We ran r2SCAN on MAX-phase CGaV2 ((0001) biaxial strain, ε = -1%) and found that its density of states within about 0.2 eV of the Fermi energy is 0.562 states/eV per atom, its E_strain is 2.454 meV per atom and its average in-plane stress (σ_xx + σ_yy)/2 (tensile > 0) is -3.417 GPa.

When ordered Hf1.5Ti0.5N [#38] ((001) biaxial strain, ε = -0.5%) is calculated with PBEsol, the density of states within about 0.2 eV of the Fermi energy is 0.436 states/eV per atom, the E_strain is 1.140 meV per atom and the average in-plane stress (σ_xx + σ_yy)/2 (tensile > 0) is -2.466 GPa.

We ran SCAN on Y2AuMg [Fm-3m] (-2% biaxial strain in the (111) plane) and found that its density of states within about 0.2 eV of the Fermi energy is 0.659 states/eV per atom and its avg. Fermi velocity v_F is 4.244 10⁵ m/s.

When ZrAl3-type Pd3In [I4/mmm] (+1.5% uniaxial strain along [001]) is calculated with LDA (remark: doubtful: the average over energy may be far from the value at the Fermi level itself, and can even change the other way), the density of states within about 0.2 eV of the Fermi energy is 0.503 states/eV per atom.

We ran r2SCAN on CrRu4V5 [#123] and found that its density of states within about 0.2 eV of the Fermi energy is 1.112 states/eV per atom, its arithmetic mean of the Voigt and Reuss shear moduli is 104.4 GPa, its Young's modulus E in the Hill approximation is 277.1 GPa, its single-crystal elastic constant C11 is 416.6 GPa, its single-crystal elastic constant C12 is 187.5 GPa and its single-crystal elastic constant C13 is 195.5 GPa.

We ran AM05 on ordered La2Ru2Al0.5Ga0.5 [#5] and found that its density of states within about 0.2 eV of the Fermi energy is 0.516 states/eV per atom.

We ran WC on RuTa6Zr [#139] (in the unit cell of Ta6VRu) and found that its density of states within about 0.2 eV of the Fermi energy is 0.916 states/eV per atom.

When Ag2BaS2SeTeV [#1] (in the unit cell of BaAg2HfTeS2Se) is calculated with EV93, the density of states within about 0.2 eV of the Fermi energy is 0.426 states/eV per atom, the spin polarization ratio near the Fermi energy is 100 % and the largest local magnetic moment (spin contribution) is 1.123 Bohr magnetons.

When CoPd2Zn [#99] ((001) biaxial strain, ε = +1.5%) is calculated with r2SCAN, the density of states within about 0.2 eV of the Fermi energy is 0.564 states/eV per atom, the avg. Fermi velocity v_F is 3.978 10⁵ m/s, the spin polarization ratio near the Fermi energy is -35.55 %, the largest local magnetic moment (spin contribution) is 1.936 Bohr magnetons, the orbital part of the moment on the most strongly magnetic element is 0.097 Bohr magnetons and the E_strain is 2.798 meV per atom.

When CoPt7 [#225] is calculated with PBEsol+SOC, the density of states within about 0.2 eV of the Fermi energy is 1.543 states/eV per atom, the largest local magnetic moment (spin contribution) is 2.037 Bohr magnetons and the highest atom-resolved orbital moment m_L in absolute value is 0.043 Bohr magnetons.

We ran HSEsol+SOC on ZrGaAl2 [P4/mmm] and found that its density of states within about 0.2 eV of the Fermi energy is 0.425 states/eV per atom, its avg. Fermi velocity v_F is 7.184 10⁵ m/s, its arithmetic mean of the Voigt and Reuss shear moduli is 63.59 GPa, its Young's modulus E in the Hill approximation is 160.3 GPa, its single-crystal elastic constant C11 is 190.8 GPa and its single-crystal elastic constant C12 is 85.40 GPa.

We ran PBEsol on Mn3Ga [P63/mmc] and found that its density of states within about 0.2 eV of the Fermi energy is 1.504 states/eV per atom, its spin polarization ratio near the Fermi energy is 62.68 %, its largest local magnetic moment (spin contribution) is 1.039 Bohr magnetons, its magnetocrystalline anisotropy per atom (positive favours an easy axis over an easy plane) is -0.158 meV per atom, its K_u is -2.229 MJ/m³ and its orbital part of the moment on the most strongly magnetic element is 0.001 Bohr magnetons. In the lab, Mn3Ga (D0_22, I4/mmm) shows an ordered moment of 3.29 μB (for Mn, 2b site, total magnitude, tilted 21 deg from c-axis, neutron diffraction) and a magnetic anisotropy constant of 1 MJ/m³ (298 K).

When Mg6SnAl [P4/mmm] is calculated with r2SCAN, the density of states within about 0.2 eV of the Fermi energy is 0.394 states/eV per atom, the arithmetic mean of the Voigt and Reuss shear moduli is 26.28 GPa, the Young's modulus E in the Hill approximation is 66.89 GPa, the single-crystal elastic constant C11 is 85.86 GPa, the single-crystal elastic constant C12 is 27.81 GPa and the single-crystal elastic constant C13 is 31.20 GPa.

When La4PtSe3 [#65] is calculated with vdW-DF, the density of states within about 0.2 eV of the Fermi energy is 0.745 states/eV per atom.

When Ca3Ni2O5 [#65] is calculated with r2SCAN, the density of states within about 0.2 eV of the Fermi energy is 0.307 states/eV per atom and the largest local magnetic moment (spin contribution) is 0.042 Bohr magnetons.

When In4PdSc5 [#123] (in the unit cell of Sc5PdGe4) is calculated with r2SCAN+SOC, the density of states within about 0.2 eV of the Fermi energy is 0.642 states/eV per atom.